DFT results

With transition-state theory on RPBE//r²SCAN+rVV10, we obtain for the reaction O-SiHMe(OEt)* + O3 → O-SiMe(OEt)(OOOH)* (oxidant's insertion; following O-H* + SiHMe(OEt)2 → O-SiHMe(OEt)* + EtOH; the grafted Si is bonded to one O of the surface) on silanol-terminated SiO₂(101) in the α-cristobalite structure, α_OH = 4.9 OH/nm² (single silanols only) (1.63 nm² cell) (remark: not checked against measurements; one determinant describes ozone poorly) a log10 of the rate of crossing the barrier in s⁻¹ (from the gas at 1 Torr, per free site, 100 °C) of -1.5, a log10 of the rate of crossing the barrier in s⁻¹ (from the gas at 1 Torr, per free site, 200 °C) of -0.8, a log10 of the rate of crossing the barrier in s⁻¹ (from the gas at 1 Torr, per free site, 300 °C) of -0.3 and a log10 of the rate of crossing the barrier in s⁻¹ (from the gas at 1 Torr, per free site, 400 °C) of 0.0.